Calculated properties

Q: What does DFT-r2SCAN give for ZnTiN2 [I-42d, no. 122] (under biaxial strain of +4.5% in the (001) plane)?
A: The strain normal to the (001) plane is -6.050 %.

Task: estimate the DFT-r2SCAN result for RbTlIn2Cl4 [P2/m] (+1.2% biaxial strain in the (010) plane).
Answer: energy relative to the unstrained cell 0.763 meV/atom and mean in-plane stress, positive in tension 0.299 GPa

Task: estimate the DFT-r2SCAN result for LuZrTi2P2 [I4mm, no. 107] (remark: without LO-TO splitting).
Answer: highest zone-center phonon 356 cm⁻¹

Task: estimate the DFT-PBEsol result for CdZn4Se4Te [R3m, no. 160] (at 2 GPa).
Answer: volume 23.7 Å³ per atom

Task: estimate the GW (G0W0 from PBEsol) result for Sc2SiO5 [I41/amd, no. 141].
Answer: calculated band gap 5.27 eV

Q: What does MACE-MPA-0 (machine-learned potential) give for ZnMoO4 [P2/c] (+3% uniaxial strain along [001], other dimensions held)?
A: The lowest optical phonon at the zone centre (negative if imaginary) is 53.30 cm⁻¹.

Task: estimate the LAK result for Y2TiNbGe2 [P-4m2, no. 115] (remark: doubtful: it includes the strain energy of another functional's geometry).
Answer: formation energy -0.69 eV per atom

Q: What does r2SCAN+D3(BJ)-ATM give for ScPd4AlGa2 [P4/mmm]?
A: The volume is 15.0 Å³ per atom.

Task: estimate the PET-OMat-S (machine-learned potential) result for SnGe5Si2 [Cmm2, no. 35].
Answer: volume 24.4 Å³ per atom

Task: estimate the DFT-r2SCAN result for Ge3Sn6C [R3m].
Answer: density of states within about 0.2 eV of the Fermi level 0.131 states/eV per atom

Q: What does TM give for W2IrNi [Pmmm, no. 47]?
A: The density of states within about 0.2 eV of the Fermi level is 0.698 states/eV per atom and the mean Fermi velocity is 3.690 10⁵ m/s.

Q: What does DFT-r2SCAN give for Rb2CdF4 [I4/mmm, no. 139] (under biaxial strain of -0.8% in the (001) plane)?
A: The lattice constant a is 4.375 Å, the lattice constant c is 13.98 Å, the density is 4.460 g/cm³, the mean distance to the nearest neighbour is 2.353 Å, the shortest distance from Cd to its first shell of neighbours is 2.188 Å and the longest distance from Cd to its first shell of neighbours is 2.223 Å.
Measurements on unstrained Rb2CdF4 (K2NiF4 type, I4/mmm) find a = 4.414, c = 13.98 Å.